Simulation summary

As2In3P(100) slab in Imm2, d_slab = 6.4 Å by r²SCAN → surface energy 0.7 J/m2
Zn3S2Se in Cmc21, (110) surface, 3.8 Å film by PBEsol+D3(BJ) (remark: doubtful: it includes the strain energy of another functional's geometry) → surface energy 0.6 J/m2
CaCuLaNi(110) slab in Amm2, d_slab = 5.7 Å by GGA-PBEsol → surface energy 0.7 J/m2
Fe5Pt2Pd2Ni in P4mm, (110) surface, 5.6 Å film by HSE12 (remark: doubtful: it includes the strain energy of another functional's geometry) → surface energy 1.7 J/m2
Mg2CdZnSe4 in P3m1, (11-20) surface, 6.3 Å film by HSE → surface energy 0.4 J/m2
AsCuTe3(100) slab in Cmc2_1, d_slab = 8.5 Å by GGA-PBEsol → surface energy 0.2 J/m2
BiN2STi4(11-20) slab in P-6m2, d_slab = 4.8 Å by HSE12 (remark: doubtful: it includes the strain energy of another functional's geometry) → surface energy 1.4 J/m2
SrCo2PAs in I4mm, (100) surface, 5.7 Å film by rMS-RPBEl (remark: doubtful: it includes the strain energy of another functional's geometry) → surface energy 1.2 J/m2
Al2NiTa(110) slab in P4/mmm, d_slab = 4.0 Å by r²SCAN → surface energy 2.0 J/m2
AgPd3Zn(001) slab in C2/m, d_slab = 7.0 Å by PET-MAD-S 1.6 (machine-learned potential) → surface energy 1.5 J/m2
ordered Cs0.2Rb0.8Br(110) slab in I4/mmm, d_slab = 3.5 Å by mBEEF (remark: doubtful: it includes the strain energy of another functional's geometry) → surface energy 0.1 J/m2
SrScAgSSe2 in Cmcm, (110) surface, 11.5 Å film by GGA-PBEsol → surface energy 0.6 J/m2
NbPd2(010) slab in Immm, d_slab = 9.8 Å by r²SCAN → surface energy 2.5 J/m2
Ca6Mg2N(111) slab in Fm-3m, d_slab = 17.7 Å by PET-OMat-S (machine-learned potential) → surface energy 0.4 J/m2
Ni4Ti(110) slab in I4/m, d_slab = 11.9 Å by r2SCAN+rVV10 → surface energy 3.0 J/m2
Co3Ni4V(100) slab in I4/mmm, d_slab = 3.4 Å by GGA-PBEsol → surface energy 2.8 J/m2
AgSnBi in R-3m, (10-11) surface, 11.5 Å film by MACE-MPA-0 (machine-learned potential) → surface energy 0.3 J/m2
As3Cd4Na(11-20) slab in R-3m, d_slab = 11.1 Å by HSE (remark: doubtful: it includes the strain energy of another functional's geometry) → surface energy 0.5 J/m2
CaHf4Zn5(110) slab in P4/mmm, d_slab = 4.7 Å by GGA-PBEsol → surface energy 1.6 J/m2
Ga2Ru2Sc(100) slab in P4/mbm, d_slab = 3.5 Å by GGA-PBEsol → surface energy 1.9 J/m2
Ag9Cu(110) slab in P4/mmm, d_slab = 4.1 Å by LDA (remark: doubtful: it includes the strain energy of another functional's geometry) → surface energy 1.3 J/m2
Ni4Ru(001) slab in Immm, d_slab = 6.2 Å by r²SCAN → surface energy 2.4 J/m2
AlCo8(110) slab in I4/mmm, d_slab = 10.5 Å by BLYP (remark: doubtful: it includes the strain energy of another functional's geometry) → surface energy 2.3 J/m2
N3Sc2Zr2(001) slab in C2/m, d_slab = 5.4 Å by SevenNet-0 (machine-learned potential) → surface energy 1.3 J/m2
Sc3S2 in R-3c, (0001) surface, 11.7 Å film by SevenNet-0 (machine-learned potential) → surface energy 0.8 J/m2
AuBr4Cl2Cs2Cu(100) slab in I4/mmm, d_slab = 3.7 Å by HSE → surface energy 0.1 J/m2
Ba5In4Mg4(101) slab in C2/m, d_slab = 14.1 Å by PET-OMAD-S (machine-learned potential) → surface energy 0.5 J/m2
Fe2MnPt(100) slab in I4/mmm, d_slab = 7.2 Å by MACE-MPA-0 (machine-learned potential) (remark: not the ground state) → surface energy 2.2 J/m2
Mg7In2 in P-31m, (11-20) surface, 11.0 Å film by r2SCAN+D4 (remark: doubtful: it includes the strain energy of another functional's geometry) → surface energy 0.7 J/m2
gadolinium disilicate(010) slab in P2_1/c, d_slab = 5.5 Å by r²SCAN → surface energy 1.2 J/m2
PtZnZr4(100) slab in C2/m, d_slab = 5.4 Å by r²SCAN (remark: doubtful: it includes the strain energy of another functional's geometry) → surface energy 2.1 J/m2
IrRh2(001) slab in I4_1/amd, d_slab = 22.8 Å by WC (remark: doubtful: it includes the strain energy of another functional's geometry) → surface energy 3.1 J/m2